Computed values

Q: What does LDA give for Sb₄SnY₃ (space group Pm3̄m) (remark: doubtful: the cell and its end members may not have kept one structure)?
A: The energy of mixing from SnSb and YSb in the Fm-3m structure is 80.38 meV/atom.

Task: estimate the r²SCAN result for BiCuK₃MgO₆ (space group C2) (remark: doubtful).
Answer: hole mass (harmonic mean over directions) 6.257 m_e

Q: What does PBEsol give for HfLuO₆Ta (space group P4₂nm)?
A: The volume is 12.6 Å³ per atom.

Q: What does optB88-vdW give for Al₃CoRu₂Ti₃ (space group P6̄2m)?
A: The volume is 14.7 Å³ per atom.

Task: estimate the HSE06 result for cubic O₃Y₂.
Answer: lattice constant a 10.59 Å, density 5.055 g/cm³ and mean distance to the nearest neighbour 2.249 Å
When it is measured, a = 10.621 Å (cubic) and the density is 5.01 g/cm³ (298 K).

Q: What does HSE06 give for NiRu₂W (space group P4/mmm)?
A: The density of states within about 0.2 eV of the Fermi level is 0.331 states/eV per atom and the mean Fermi velocity is 7.192 10⁵ m/s.

Task: estimate the PBEsol result for Ba₄HIN₂ (space group R3̄m) (+2.25% uniaxial strain parallel to [0001]) (remark: without LO-TO splitting).
Answer: top optical phonon 680 cm⁻¹

Task: estimate the r²SCAN result for Ba2P (space group Fm-3m).
Answer: density of states within about 0.2 eV of the Fermi level 0.613 states/eV per atom, mean Fermi velocity 3.972 10⁵ m/s, Drude plasma energy (mean over directions) 2.699 eV and resistivity times mean free path, ρλ (mean over directions) 30.35 10⁻¹⁶ Ω m²